Calculated properties

1. CHfTi₂ (No. 65), lattice parameters set to HfTi₂O values: DFT (PBEsol) D(E) averaged from about 0.2 eV below to about 0.2 eV above EF 0.834 states/eV per atom, mean Fermi velocity ⟨vF⟩ 2.919 10⁵ m/s
2. TaGaSeCl4 (C2), -1% uniaxial strain along [100]: r2SCAN+rVV10 V/N 26.1 Å³ per atom
3. O₄RhTa (No. 65): DFT (PBEsol) D(E) averaged from about 0.2 eV below to about 0.2 eV above EF 0.214 states/eV per atom, orientation-averaged ρλ product 36.70 10⁻¹⁶ Ω m²
4. GaHfMo (No. 129): HISS calculated energy band gap 0.00 eV
5. cubic NNi₄, biaxially strained by -2.4% in the (001) plane: PET-OMat-S (machine-learned potential) lowest q = 0 optical phonon frequency ν_opt (minus sign if imaginary) 47.98 1/cm
6. Al2GeS (I-42d), -1.5% biaxial strain in the (110) plane, other dimensions held: SevenNet-l3i5 (machine-learned potential) lowest q = 0 optical phonon frequency ν_opt (minus sign if imaginary) 78.39 1/cm
7. ScTi₅ (No. 189), lattice parameters set to ScZr₅ values: DFT (PBEsol) D(E) averaged from about 0.2 eV below to about 0.2 eV above EF 1.641 states/eV per atom
8. Br₄HfI₂Rb₂ (No. 12), +2.4% [010] uniaxial strain, lateral dimensions fixed: r2SCAN meta-GGA calculated minimum direct band gap 3.194 eV
9. Rb4KAgTe2H2 (I4/mmm): DFT-LDA heat of formation -0.59 eV atom⁻¹
10. Ag₂InSScSe₃ (No. 1): DFT-LDA (remark: doubtful) hole effective mass (harmonic mean over directions) 0.728 m₀
11. L12 FePt3 (Pm-3m), +1.5% uniaxial strain along [110]: MACE-MPA-0 (machine-learned potential) (remark: not the ground state) lowest q = 0 optical phonon frequency ν_opt (minus sign if imaginary) 110.4 1/cm
12. Ba₂BiO₆Ta (No. 148), at p = 20 GPa: r2SCAN meta-GGA volumetric change -10.90 %
13. Al₃IrMg₂ (No. 166): vdW-DF-cx D(E) averaged from about 0.2 eV below to about 0.2 eV above EF 0.349 states/eV per atom
14. Al₄NbRhTi₂ (No. 47): LAK D(E) averaged from about 0.2 eV below to about 0.2 eV above EF 0.632 states/eV per atom
15. Mn₂Nb₅ (No. 166): r2SCAN+rVV10 V/N 15.7 Å³ per atom
16. BiGeSbSe₄ (No. 160): rVV10 heat of formation -0.29 eV atom⁻¹